Calculated properties

## α-cristobalite SiO2(101) with 4.9 single silanols per nm², reaction O-SiH3* + H → O-SiH2* + H2 (hydrogen abstraction by a radical; following O-H* + SiH3(NiPr2) → O-SiH3* + HNiPr2; the grafted Si is bonded to one O of the surface), 1.63 nm² cell
r2SCAN+rVV10 results
remark: no other adsorption site was searched
zero-point correction to the adsorption energy before reaction: 0.03 eV

## the gas-phase dissociative ionization e⁻ + AuMe3 → AuMe2⁺ + CH3 + 2 e⁻
CCSD(T)//ωB97X-D3(BJ) results
remark: not checked against measurements
thermochemical threshold energy at 0 K: 9.12 eV

## diamond cubic Si, Taᵢ defect, charge +2, spin 3/2, about Td symmetry, nucleus: Si with 4 Si at 2.34 to 2.44 Å and 1 Ta at 2.49 Å, 2.49 Å from the atom with the most spin, mean of 4 alike
r2SCAN on HSE06 geometries results
remark: sensitive to the k-mesh
net spin on the atom (in its Voronoi cell): 0.067 electrons

## MoO₂Cl₂(ads) on freestanding ML-WS₂, coverage 0.72 per nm², intact
r2SCAN+rVV10 results
net Bader charge on the adsorbate: -0.02 e
vacuum level shift on adsorption: 0.15 eV

## gaseous TaCl3(OtBu), name: (tert-butoxo)trichlorotantalum
ωB97X-D3(BJ) results
zero-point energy: 3.541 eV

## reaction O2* → 2 O* on Ru/Si-terminated CsCl-type RuSi(110) precovered with 13.4 O per nm², 0.97 nm² cell
RPBE//rev-vdW-DF2 results
remark: the layer has a lower arrangement that the search missed; the surface itself rearranges; the layer rearranges into a higher form than its reference, and a lower one may exist; may include a further rebuilding of the surface; the path may rise further; any barrier to entering the layer is left out; only an estimate, as no saddle converged
energy of the transition state relative to the gas-phase reactant: -1.36 eV

## B + Ta system (two neutral atoms in free space), lowest electronic state found, spin-unrestricted
scalar-relativistic ωB97M-V results
remark: unlike r2SCAN's
net number of unpaired spins (1.4 Å apart): 0.00
net number of unpaired spins (1.8 Å apart): 2

## near-interface regular Zn–O bond, a-HfO₂ on a-InGaZn₄O₇, 0.2 Å into the amorphous HfO2 from interface 1, total charge 0, reaction: among the atoms of Zn-O + HF, a step that breaks Zn-O, Zn-O, Hf-O, Hf-F, Hf-O, Hf-O, Hf-F, Hf-O and O-H and forms Ga-O, Hf-O, Hf-O, Hf-O, Hf-F, Hf-F and O-H
RPBE + transition-state theory with a kT/h prefactor results
remark: one path at one site in one model; a more direct path may be much lower; not checked against measurements
log10 of the zero-point-corrected forward rate per second (at 125 °C): -9.6
log10 of the zero-point-corrected forward rate per second (at 400 °C): -0.2
log10 of the zero-point-corrected reverse rate per second (at 125 °C): 0.2
log10 of the zero-point-corrected reverse rate per second (at 400 °C): 5.6